{"formula": "tetragonal (P42/nmc) Hf0.5Zr0.5O2 with Ga on 12.5% of the cation sites and Nb on 12.5% of the cation sites", "case": "stress-free, one quasi-random Hf12Zr12Ga4Nb4O64 cell", "xc": "HSE06", "remark": "not checked against measurements; the tetragonal cell is distorted, and is tetragonal only on average", "shortest edge of the pseudocubic cell [Å]": 5.020, "middle edge of the pseudocubic cell [Å]": 5.032, "longest edge of the pseudocubic cell [Å]": 5.311}
{"formula": "Bi5 cluster on Ru(0001)", "case": "minimum-energy configuration found, non-reacted with the surface", "xc": "r²SCAN+rVV10", "remark": "this method missed its lab check; a larger cell may hold a lower, longer shape", "energy to detach one atom as an isolated adatom [eV]": -0.09}
{"formula": "nitrogen-on-oxygen substitutional defect in amorphous indium-gallium-zinc oxide (In:Ga:Zn molar ratio of 3:1:2)", "case": "at an O site originally bonded to Zn at 1.94 Å, Ga at 1.95 Å, Zn at 2.06 Å, In at 2.24 Å", "xc": "DD-PBE0", "remark": "a learned potential made the glass; not checked against measurements, and a related check on crystals missed; a single hole may be bound too weakly; one site in one model; may include the glass's own relaxation", "transition level below conduction band (+1/0) [eV]": 0.56, "transition level below conduction band (0/-1) [eV]": 1.60, "transition level above valence band (+1/0) [eV]": 2.31, "transition level above valence band (0/-1) [eV]": 1.26}
{"formula": "the reaction Ta(NH3)Br3* → Ta(NH2)Br3* + H* on N-terminated ε-TaN(10-11)", "xc": "harmonic transition-state theory on rev-vdW-DF2", "remark": "this method missed its lab check on barriers", "log10 of the forward rate constant in s⁻¹ (200 °C)": 3.5, "log10 of the forward rate constant in s⁻¹ (300 °C)": 5.1, "log10 of the forward rate constant in s⁻¹ (400 °C)": 6.2, "log10 of the backward rate constant in s⁻¹ (300 °C, per site at unit coverages)": -5.1}
{"formula": "amorphous InGaZnO₄ with a surface OH density of 6.9 nm⁻²", "case": "surface O atom (bonded to Ga and In, and to Zn of the adsorbate; 0.4 Å below the adsorbate-free surface's top heavy atom) beside the adsorbed product of the step O-H* + ZnEt2 → O-ZnEt* + C2H6, areal coverage of 0.86 per square nanometer", "xc": "r²SCAN+rVV10", "remark": "one small patch, and a learned potential made the glass; the surface is metastable, as it has a lower form; the product may have lower forms", "bond length O-Ga [Å]": 1.89, "bond length O-In [Å]": 2.07, "bond length O-Zn (to the adsorbate) [Å]": 1.87}
{"formula": "a-In–Ga–Zn–O with cation ratio In:Ga:Zn = 4:2:3", "case": "H atom (neighbours Zn at 1.80 Å (which has 4 O), In at 2.04 Å (5 O); nearest O at 2.31 and 2.46 Å) at interstitial H (charge 0; as H on metal; nearest metals Zn at 1.8 Å, In at 2.0 Å, Zn at 3.1 Å, In at 3.1 Å and Zn at 3.1 Å)", "xc": "HSE06 on r²SCAN geometries", "remark": "a learned potential made the glass; the structure isn't a minimum in HSE06; this form is never the stable one in HSE06", "net s spin on the atom (in its PAW sphere) [electrons]": 0.182}
{"formula": "α-quartz SiO₂", "sg": "P3₂21, No. 154", "case": "B_{Si}-Hᵢ, charge 0, C1 symmetry, local vibrational mode: the 2nd highest of 7", "xc": "r2SCAN", "remark": "its lab check passed, but had no case like this", "harmonic wavenumber [cm-1]": 1352, "harmonic wavenumber (¹⁰B in place of ¹¹B at the defect's B) [cm-1]": 1389, "harmonic wavenumber (¹⁸O in place of ¹⁶O at an O 1.37 Å from the defect's B) [cm-1]": 1340}
{"formula": "BN/Al₃Ta(110) (Al-terminated)", "xc": "RPBE//rev-vdW-DF2", "remark": "the same calculation in rev-vdW-DF2 missed its lab check", "formation energy (against BH3(g), NH3(g) and H2(g)) [eV]": -0.39}
{"formula": "wurtzite GaN with Be on 12.5% of the cation sites and compensating vacancies on 4.17% of the N sites", "case": "zero stress, single Ga₄₂Be₆N₄₆ SQS, homogeneous polarization switching via the nonpolar h-BN-like phase", "xc": "r2SCAN", "remark": "the same calculation in r2SCAN+rVV10 missed its lab check; real films switch at far lower fields", "intrinsic coercive field from the path's steepest slope (forward) [MV/cm]": 41.9, "intrinsic coercive field from the path's steepest slope (backward) [MV/cm]": 37.7}
{"formula": "gaseous aminotrimethylsilane (SiMe3(NH2))", "case": "Si atom (bonded to N and 3 C), in the isolated-molecule limit", "xc": "r²SCAN+rVV10", "bond length Si-N [Å]": 1.73, "shortest bond length Si-C [Å]": 1.87, "longest bond length Si-C [Å]": 1.88}
{"formula": "O at an interstitial site in amorphous In-Zn oxide (In:Zn = 5:1 at. ratio)", "case": "averaged over sites", "xc": "HSE06", "remark": "a learned potential made the glass; not checked against measurements, and a related check on crystals missed; the RPA puts such levels lower in energy", "transition level below conduction band (0/-2) [eV]": 0.42}
{"formula": "the gas-phase reaction AsH2(OH) → AsH + H2O", "xc": "ωB97M-V//PBE0-D3(BJ)", "remark": "not checked against measurements; the products need a change of spin", "activation enthalpy at 298 K (one step) [kJ/mol]": 217.9, "Gibbs energy of activation at 298 K and 1 bar (one step) [kJ/mol]": 216, "Gibbs energy of activation at 500 K and 1 bar (one step) [kJ/mol]": 215, "Gibbs energy of activation at 700 K and 1 bar (one step) [kJ/mol]": 215}